Calculated properties

At the HSE06 ΔSCF on r2SCAN+rVV10 geometries level, a C atom (bonded to 3 H and C; one of 6 alike) of intact adsorbed Al(OiPr)3 on α-cristobalite SiO₂(101) with 4.9 Q³ silanols/nm² (at a coverage of 0.61/nm²) (remark: not checked against measurements) shows a core-level C 1s binding-energy shift (relative to C bonded to 3 H and C in gaseous Al(OiPr)3) of -0.50 eV.